Task: estimate the r²SCAN with HSE06 band edges result for a vacant oxygen site in titanite-type CaAlTaO5 (8f (0.19, 0.44, 0.91), growth conditions giving the lowest defect formation energy).
Answer: defect formation energy ΔH_D,q (q = +2, E_F = E_V) -6.22 eV, defect formation energy ΔH_D,q (q = +1, E_F = E_V) -1.73 eV, defect formation energy ΔH_D,q (q = 0, E_F = E_V) 2.05 eV and defect formation energy ΔH_D,q (q = -1, E_F = E_V) 7.13 eV

Task: estimate the r²SCAN with HSE06 band edges result for a vacant cadmium site in Ag2CdO4 (No. 88) (atomic chemical potentials pinned by the products of host decomposition) (remark: further charges may be stable).
Answer: defect formation energy ΔH_D,q (q = +2, E_F = E_V) 3.48 eV, defect formation energy ΔH_D,q (q = 0, E_F = E_V) 4.84 eV and defect formation energy ΔH_D,q (q = -2, E_F = E_V) 6.91 eV

Task: estimate the r²SCAN with HSE06 band edges result for antisite nitrogen on the fluorine sublattice in Y(CN2)F (No. 11) (atomic chemical potentials pinned by the products of host decomposition).
Answer: defect formation energy ΔH_D,q (q = +2, E_F = E_V) 1.70 eV, defect formation energy ΔH_D,q (q = +1, E_F = E_V) 1.82 eV, defect formation energy ΔH_D,q (q = 0, E_F = E_V) 3.21 eV, defect formation energy ΔH_D,q (q = -1, E_F = E_V) 5.63 eV and defect formation energy ΔH_D,q (q = -2, E_F = E_V) 8.36 eV

Q: What does r²SCAN with HSE06 band edges give for antisite copper on the gallium sublattice in CuGa2AsSe2 (No. 119) (under the most favorable growth conditions for the defect) (remark: further charges may be stable)?
A: The defect formation energy ΔH_D,q (q = 0, E_F = E_V) is 1.22 eV, the defect formation energy ΔH_D,q (q = -1, E_F = E_V) is 1.28 eV and the defect formation energy ΔH_D,q (q = -2, E_F = E_V) is 1.73 eV.